Simulation summary

We ran DFT-r2SCAN on Cs4Pt3S5 (R-3c, no. 167) and found that its total magnetic moment per atom is 0.00 μB per atom. When Ir2Si3S (P21) is calculated with HSEsol, the total magnetic moment per atom is 0.00 μB per atom.